crystal & system & theory & remark & result \\
\hline
CsCl-type LaMg & r2SCAN-relaxed structure & HSE06 + Boltzmann transport with a constant mean free path & not checked against measurements & Δρ$_⊥$/ρ$_0$ (orbital, averaged over three axes, Bλ = 100 T·nm) 0.40 %; Δρ$_⊥$/ρ$_0$ (orbital, averaged over three axes, Bλ = 1000 T·nm) 11 %; three-axis-averaged longitudinal orbital magnetoresistance at Bλ = 100 T·nm 0.20 %; three-axis-averaged longitudinal orbital magnetoresistance at Bλ = 1000 T·nm 8.3 % \\
amorphous In-Ga-Zn oxide (In:Ga:Zn = 3:1:2) & 12 O atoms (those within 4 Å of the defect) at an O vacancy holding one H (charge +1; as H on metal; the missing O was bonded to 2 In, 1 Ga and 1 Zn; nearest metals Zn at 1.8 Å, In at 2.0 Å, In at 2.1 Å, Ga at 2.8 Å and Ga at 3.5 Å) & r2SCAN & not checked against measurements; a learned potential made the glass; without the cell's charged background, about 0.2 eV higher per unit of positive charge & average O 1s XPS binding-energy shift (initial-state approximation, referenced to the same atoms without the defect) -0.04 eV \\
the aqueous equilibrium [Ce(H2O)8]³⁺ + NH3 ⇌ [Ce(NH3)(H2O)8]³⁺ & - & ωB97M-V/C-PCM//B3LYP-D4 with no outer waters & the same calculation in ωB97M-V/SMD missed its lab check & log stability constant (log₁₀ K) at 25 °C 3.1 \\
the reaction CH3C(C)CC(CH3)CHO* → CH3C(C)CC(CH3)CO* + H* on Ru(10-11) & - & r2SCAN+rVV10//rev-vdW-DF2 & the same calculation in rev-vdW-DF2 missed its lab check & E$_a$ from the adsorbed reactant 0.14 eV \\